First-principles data

formula & space group & case & theory & result \\
\hline
ordered SnS0.4Se0.4Te0.2 & Imm2, orthorhombic & -1.5% equibiaxial strain in (010) & DFT-PBEsol & unit-cell edge length a 4.127 Å; cell parameter along the b axis 5.977 Å; c-axis length 20.68 Å; density ρ 6.141 g/cc; mean nearest-neighbour distance 2.882 Å; shortest Sn nearest-neighbour distance 2.827 Å \\
ordered Mg0.5Cd0.5S & R3m, rhombohedral & - & DFT-PBE & lowest optical phonon frequency at Γ (imaginary shown as negative) 62.54 1/cm \\
Bi2Ag3Ni3 & Pm, monoclinic & - & DFT-r2SCAN & N(E) within ~0.2 eV of E_F 0.527 states/eV per atom \\
RuZrN & Pmn21, orthorhombic & - & DFT-PBE & formation energy -0.57 eV atom⁻¹ \\